Simulation summary

Mo_ad on free-standing ML 2H-MoSe2; dielectric-dependent range-separated hybrid r2SCAN (remark: the same atoms are lower as another defect; such values missed their lab check); trap level Et − Ev (+1/0): 1.24 eV; trap depth Ec − Et (+1/0): 1.19 eV; charge-state transition energy E(+1/0) on the absolute vacuum scale: -4.74 eV; trap level Et − Ev (0/−1): 2.17 eV; trap depth Ec − Et (0/−1): 0.27 eV; charge-state transition energy E(0/-1) on the absolute vacuum scale: -3.82 eV
in-layer S interstitial defect in free-standing ML 2H-MoS2; HSE06 (remark: the same atoms are lower as another defect; such values missed their lab check); trap level Et − Ev (−1/−2): 2.54 eV; trap depth Ec − Et (−1/−2): -0.32 eV; charge-state transition energy E(-1/-2) on the absolute vacuum scale: -3.83 eV
zinc blende AlP, interstitial Cu; DD-RSH-CAM + a hydrogenic model with r2SCAN's band mass (remark: a lower state may be missing; not converged with the cell's size; less sure for a partly filled d or f shell; this method missed its lab check); trap level Et − Ev (+1/0): 2.44 eV; trap depth Ec − Et (+1/0): 0.05 eV
Si, substitutional Te; HSE06 (remark: a less sure level); trap level Et − Ev (+2/+1): 0.67 eV; trap depth Ec − Et (+2/+1): 0.47 eV [experiment: Si (Fd-3m): defect level above the valence band 0.73 eV (for Te, double donor, Te+/Te2+ (A-center), optical threshold, approximate, photo-ESR), defect level below the conduction band 0.4112 eV (for Te, double donor, ++/+, substitutional)]
interstitially incorporated Ni in amorphous Al2O3, mean over cells' lowest sites; HSE06 on r2SCAN geometries (remark: not checked against measurements; a learned potential made the glass; charge or spin leaves the guest in some cells); trap level Et − Ev (+3/+2): 0.11 eV
monoclinic HfO2, As incorporated on the O sublattice, on the O site with 4 Hf neighbours at a mean 2.20 Å, net spin 1 μB at charge +4 and 0 μB at charge +3; r2SCAN (remark: it has rearranged away from the named sites; one charge is never the lowest (negative U); this method missed its lab check); trap level Et − Ev (+4/+3): 0.82 eV; trap depth Ec − Et (+4/+3): 3.77 eV
Ge, substitutional Mo, net spin 2 μB at charge 0 and 1 μB at charge -1; DD-r2SCAN (remark: the spin is unsure; one charge would lose its carrier to a band); trap level Et − Ev (0/−1): 0.71 eV; trap depth Ec − Et (0/−1): 0.00 eV
Al_ad on free-standing ML GaSe; dielectric-dependent range-separated hybrid r2SCAN (remark: one charge is never the lowest in HSE06 (negative U); such values missed their lab check); trap level Et − Ev (+1/0): 2.62 eV; trap depth Ec − Et (+1/0): 1.11 eV; charge-state transition energy E(+1/0) on the absolute vacuum scale: -4.17 eV; trap level Et − Ev (0/−1): 2.62 eV; trap depth Ec − Et (0/−1): 1.12 eV; charge-state transition energy E(0/-1) on the absolute vacuum scale: -4.18 eV